DFT results

In₅N₃P₂ (Cm, #8), Hg at the In position (site 3 of 5), 1 in every 15 substituted
functional: BEEF-vdW
substitution energy: 1.33 eV

TaVO5 (Pnma), Re substituting for Ta, 1 in 4
functional: r²SCAN
remark: doubtful
substitution energy: 5.54 eV

La₃SbO₃ (P1̄, #2), Ge at the Sb position, 1 in every 4 substituted
functional: HSE06
remark: doubtful: it includes the strain energy of another functional's geometry
substitution energy: 1.65 eV

bridgmanite (MgSiO3) (Pnma), Pb substituting for Mg, 1 in 8
functional: AM05
remark: doubtful: it includes the strain energy of another functional's geometry
substitution energy: 6.40 eV

Ba₄GeP (P4/mmm, #123), C at the P position, 1 in every 4 substituted
functional: GGA-PBEsol
substitution energy: 4.63 eV

Sc7AlN8 (P2/m), O substituting for N (site 3 of 4), 1 in 16
functional: MACE-MPA-0 (machine-learned potential)
substitution energy: -3.38 eV

Cu2C3S3 (P-1), Be substituting for Cu (site 2 of 3), 1 in 8
functional: MS1
remark: doubtful: it includes the strain energy of another functional's geometry
substitution energy: -0.71 eV

arsenic telluride (P1̄, #2), Si at the As position, 1 in every 18 substituted
functional: MACE-MPA-0+D3(BJ) (machine-learned potential)
substitution energy: 0.17 eV

La₆Rh₂CoPt (R3, #146), Pd at the Rh position (next to 1 Co and 6 La), 1 in every 8 substituted
functional: PET-OMat-S (machine-learned potential)
substitution energy: 0.08 eV

Cu3NbSe3Te (R3m), Sb substituting for Te, 1 in 4
functional: rVV10
remark: doubtful: it includes the strain energy of another functional's geometry
substitution energy: 1.28 eV

Ti₆MnIn₂ (P6̄2m, #189), Zn at the In position, 1 in every 6 substituted
functional: r²SCAN
substitution energy: 0.47 eV

MgCr₅Se₈ (I4̄m2, #119), S at the Se position (next to 4 Cr), 1 in every 16 substituted
functional: LDA
remark: doubtful: it includes the strain energy of another functional's geometry
substitution energy: -0.68 eV

Fe3Pt4Ni (Pmma), Cu substituting for Fe (site 2 of 3), 1 in 12
functional: BLYP
remark: doubtful: it includes the strain energy of another functional's geometry
substitution energy: 0.18 eV

GaAl₂BP₄ (Amm2, #38), Pb at the Al position, 1 in every 8 substituted
functional: r²SCAN+rVV10
substitution energy: 2.95 eV

In₆Se₃S₅ (R3m, #160), N at the S position (site 1 of 3), 1 in every 10 substituted
functional: GGA-PBEsol
substitution energy: 1.24 eV

Pd₅Al₃ (Pbam, #55), Au at the Pd position (next to 5 Al and 7 Pd), 1 in every 20 substituted
functional: vdW-DF-cx
remark: doubtful: it includes the strain energy of another functional's geometry
substitution energy: 0.71 eV

Pt₃CuAl₂ (P4/mmm, #123), Ag at the Cu position, 1 in every 4 substituted
functional: PET-OMat-S (machine-learned potential)
substitution energy: 0.32 eV

TaMo₃C₂N₂ (P6̄m2, #187), Cl at the C position, 1 in every 8 substituted
functional: HSE06
substitution energy: 2.11 eV

Ba2Mg4Sn3Ge (C222), Ag substituting for Mg (site 3 of 3), 1 in 12
functional: SOGGA11
remark: doubtful: it includes the strain energy of another functional's geometry
substitution energy: 0.54 eV

In₃GaS₄ (P2/m, #10), Te at the S position (site 1 of 4), 1 in every 16 substituted
functional: PET-MAD-S 1.6 (machine-learned potential)
substitution energy: 0.92 eV

BaScO3 (Pm-3m), Bi substituting for Sc, 1 in 8
functional: r²SCAN+SOC
remark: doubtful: it includes the strain energy of another functional's geometry
substitution energy: 4.16 eV

A15 Ta₃Sn, Lu at the Sn position, 1 in every 8 substituted
functional: LDA
remark: doubtful: it includes the strain energy of another functional's geometry
substitution energy: 1.38 eV

gallium diiodide (C2, #5), Br at the I position (site 2 of 2), 1 in every 16 substituted
functional: r²SCAN+rVV10
substitution energy: -0.39 eV

Be2ZnTe3 (Cc), Al substituting for Zn, 1 in 6
functional: r²SCAN
substitution energy: 1.71 eV